| Formula | Space group | System | Functional | Remark | Result |
|---|---|---|---|---|---|
| trigonal LaMnSbO6 | P312 | - | r2SCAN+U | - | calculated band gap 3.01 eV |
| tetragonal RhPd2 | I4/mmm | - | RPBE | on (001) | double layer's capacitance in RPBE 16.1 μF/cm²; potential of zero charge in RPBE 0.03 V |
| tetragonal Pd5HgSe | P4/mmm | - | r2SCAN | - | bulk modulus 146 GPa |
| Mg8Cd8Te8Se7S | P1 | - | HSEsol | - | calculated band gap with spin-orbit coupling 1.46 eV; density 4.71 g/cm³; energy above competing phases 81 meV/atom |
| orthorhombic Rb2WSe4 | Pnma | - | DD-r2SCANH with spin-orbit coupling | - | calculated band gap 2.62 eV |
| rhombohedral Ba2PbB6O12 | R-3 | - | an estimate of Ce³⁺'s light (r2SCAN+U ΔSCF and a learned potential's force constants) | - | estimated Stokes shift of Ce³⁺ 0.35 eV; estimated width of each of Ce³⁺'s two emission bands at 300 K 243 meV |
| LiNbWO6 | R3 | - | r2SCAN | - | shear modulus 41.5 GPa; Young's modulus 107 GPa |
| orthorhombic Y2MnCo2 | Cmce | - | r2SCAN | - | net moment 1.09 μB/atom |
| Ba7PbBi2O2 | I4/mmm | (001) surface | r2SCAN | - | surface energy 0.34 J/m2 |
| Hf5Sb3 | P63/mcm | (10-10) surface | r2SCAN | - | surface energy 1.13 J/m2 |
| tetragonal ScMn2Pt9 | P4/mmm | - | r2SCAN | - | density 17.37 g/cm³; energy above competing phases 5 meV/atom; cohesive energy 5.84 eV/atom; states at Fermi level 0.76 per eV per atom |
| hexagonal DyAl3C3(10-10) surface | P63/mmc | - | r2SCAN | - | surface energy 1.84 J/m2 |